First-principles data

WMoPt2 (I4/mmm) by LDA (VWN) (remark: doubtful: it includes the strain energy of another functional's geometry) -> energy relative to the Pmm2 structure 64.80 meV/atom
W2IrPt (P4/mmm) by DFT-HSE06 (remark: doubtful: it includes the strain energy of another functional's geometry) -> energy relative to the Pmm2 structure 48.29 meV/atom